DFT results

Q: What does r2SCAN give for a Zn atom (bonded to 3 O; to 4 O without the defect; 1.38 Å from the defect) at an O vacancy (charge 0; the missing O was bonded to 2 Ga and 1 Zn; nearest metals Zn at 1.4 Å, Ga at 1.6 Å, Ga at 2.6 Å, Ga at 3.2 Å and Zn at 3.5 Å) in a-InGaZnO4 (cooling rate 3 K/ps) (remark: such values missed their lab check; a learned potential made the glass; the sign means little, as η is near 1)?
A: The ⁶⁷Zn quadrupole coupling constant (C_Q) is -8.3 MHz and the EFG tensor asymmetry is 0.97.